Computed values

Formula & System & Theory & Remark & Transition level above valence band of 4H-SiC (+2/0) [eV] & Transition level below conduction band of 4H-SiC (+2/0) [eV] & Transition level above valence band of amorphous SiO2 (+2/0) [eV] & Transition level below conduction band of amorphous SiO2 (+2/0) [eV] \\
\hline
near-interface V_O at the 4H-SiC(11$\bar{2}$0)/SiO$_2$ interface & 3.9 Å into the amorphous SiO2 from interface 1, at a site bonded to 2 Si & HSE06 & one site in one model; one charge is only metastable; not converged with the cell's size; this method missed its lab check & -0.41 & 3.54 & 1.92 & 5.56 \\